DFT results

crystal & symmetry & system & theory & remark & isotropic ⁶⁹Ga hyperfine coupling a [MHz] & axial ⁶⁹Ga hyperfine coupling b (A∥ = a + 2b) [MHz] \\
\hline
wurtzite GaN & P63mc & Mn on Ga's site next to interstitial N, charge +1, spin 2, about Cs symmetry, nucleus: Ga with 4 N at 1.94 to 1.97 Å, 3.16 Å from the atom with the most spin, mean of 2 alike & PBEsol on HSE06 geometries & a state with opposed spins is lower; not HSE06's ground state; the isotropic part lacks core polarization & 14.8 & 0.86 \\
β-gallium sesquioxide & - & defect pair of a beryllium dopant on a gallium site and a beryllium dopant on a gallium site, charge -1, spin 1/2, on the Ga site with 4 O at a mean 1.84 Å and the Ga site with 4 O at a mean 1.84 Å, about Cs symmetry, nucleus: Ga with 6 O at 1.92 to 2.12 Å, 2.12 Å from the atom with the most spin & DD-PBE0 on HSE06 geometries & the isotropic part lacks core polarization & -45.7 & -1.00 \\